First-principles data

OH-terminated α-cristobalite SiO2(101) bearing 4.9 single Si–OH groups per square nanometer, C atom (in a molecule with no bond to the surface; bonded to N and 3 C; one of 2 alike) of intact adsorbed Mo(NtBu)2(NMe2)2, adsorbed at an areal density of 0.61/nm² | r²SCAN+rVV10 | bond length C-N 1.46 Å | bond length C-C 1.53 Å | height above the adsorbate-free surface's top heavy atom 2.8 Å